| formula | system | method | remark | result |
|---|---|---|---|---|
| amorphous oxide of Ga and Zn in the atomic ratio 5:1 | Ga atom (bonded to 5 O; 3.17 Å from the defect) at interstitial H (charge -1; as a hydroxyl; nearest metals Ga at 2.3 Å, Ga at 2.6 Å, Ga at 2.7 Å, Zn at 3.0 Å and Ga at 3.2 Å) | r²SCAN | such values missed their lab check; a learned potential made the glass; metals trap two of the electrons; includes a lasting rearrangement of the glass | quadrupole coupling C_Q of ⁷¹Ga 23.0 MHz; field-gradient asymmetry η 0.47 |
| amorphous Ga2O3 | Ga atom (bonded to 4 O; 3.95 Å from the defect) at an O vacancy (charge 0; the missing O was bonded to 2 Ga; nearest metals Ga at 1.4 Å, Ga at 1.6 Å, Ga at 2.7 Å, Ga at 3.6 Å and Ga at 3.6 Å) | HSE06 on r2SCAN geometries | such values missed their lab check; a learned potential made the glass | quadrupole coupling C_Q of ⁷¹Ga -17.2 MHz |
| amorphous In-Ga oxide (In:Ga = 1:5) | Ga atom (bonded to 4 O; to 5 O without the defect; 2.24 Å from the defect) at an O vacancy (charge +2; the missing O was bonded to 3 Ga; nearest metals Ga at 2.2 Å, Ga at 2.3 Å, Ga at 2.3 Å, Ga at 3.4 Å and In at 3.4 Å) | HSE06 on r2SCAN geometries | such values missed their lab check; a learned potential made the glass | quadrupole coupling C_Q of ⁷¹Ga 17.9 MHz |
| In-Ga-Zn oxide (amorphous, 1:4:1 metal atomic ratio) | Ga atom (bonded to 4 O at 1.82 to 1.89 Å) (the higher in coupling of 2 such), no defects, quench #6 | r²SCAN | such values missed their lab check; a learned potential made the glass | quadrupole coupling C_Q of ⁷¹Ga -16.7 MHz; field-gradient asymmetry η 0.61 |
| amorphous oxide of In and Ga in the atomic ratio 1:2 | Ga atom (bonded to 5 O; 3.56 Å from the defect) at interstitial H (charge +1; as a hydroxyl; nearest metals Ga at 2.5 Å, In at 2.6 Å, Ga at 2.7 Å, Ga at 2.8 Å and In at 3.2 Å) | r²SCAN | such values missed their lab check; a learned potential made the glass | quadrupole coupling C_Q of ⁷¹Ga 14.6 MHz; field-gradient asymmetry η 0.43 |
| amorphous oxide of Ga and Zn in the atomic ratio 1:1 | Ga atom (bonded to 4 O; 3.10 Å from the defect) at interstitial H (charge +1; as a hydroxyl; nearest metals Zn at 2.4 Å, Zn at 2.5 Å, Zn at 2.5 Å, Ga at 3.0 Å and Zn at 3.0 Å) | HSE06 on r2SCAN geometries | such values missed their lab check; a learned potential made the glass | quadrupole coupling C_Q of ⁷¹Ga 13.5 MHz |
| amorphous In-Ga-Zn oxide (In:Ga:Zn = 1:3:6) | Ga atom (bonded to 4 O; to 5 O without the defect; 2.17 Å from the defect) at an O vacancy (charge +2; the missing O was bonded to 1 In, 1 Ga and 2 Zn; nearest metals Ga at 2.2 Å, Zn at 2.2 Å, Zn at 2.3 Å, In at 2.5 Å and Zn at 2.9 Å) | LAK on r2SCAN geometries | such values missed their lab check; a learned potential made the glass | quadrupole coupling C_Q of ⁷¹Ga 20.9 MHz |
| amorphous oxide of In and Ga in the atomic ratio 2:1 | Ga atom (neighbours O at 1.82, 1.86 and 1.90 Å; H at 1.53 Å; nearest metal In at 3.00 Å; 1.53 Å from the defect) at an O vacancy holding one H (charge -1; as H on metal; the missing O was bonded to 2 In and 2 Ga; nearest metals In at 1.6 Å, In at 2.0 Å, Ga at 2.2 Å, Ga at 3.0 Å and Ga at 3.3 Å) | HSE06 on r2SCAN geometries | such values missed their lab check; a learned potential made the glass; it may ionize in a larger cell; metals trap two of the electrons, and in HSE06 such forms are almost never as stable as charge +1; includes a lasting rearrangement of the glass | quadrupole coupling C_Q of ⁷¹Ga 25.3 MHz; field-gradient asymmetry η 0.62 |
| amorphous In-Ga oxide (In:Ga = 1:1) | Ga atom (bonded to 4 O; 1.94 Å from the defect) at an O vacancy (charge +2; the missing O was bonded to 1 In and 2 Ga; nearest metals Ga at 1.9 Å, Ga at 2.1 Å, In at 2.4 Å, In at 3.4 Å and In at 3.6 Å) | LAK on r2SCAN geometries | such values missed their lab check; a learned potential made the glass | quadrupole coupling C_Q of ⁷¹Ga 16.1 MHz |
| amorphous In-Ga-Zn oxide (In:Ga:Zn = 3:2:1) | Ga atom (bonded to 4 O; 3.34 Å from the defect) at an O vacancy with one H 6.8 Å away (charge +1; as H on metal; the missing O was bonded to 2 In, 1 Ga and 1 Zn; the metals nearest to the vacant site are Zn at 1.9 Å, In at 1.9 Å, Ga at 2.3 Å, In at 2.5 Å and In at 3.4 Å) | LAK on r2SCAN geometries | such values missed their lab check; a learned potential made the glass; includes a lasting rearrangement of the glass | quadrupole coupling C_Q of ⁷¹Ga 18.8 MHz |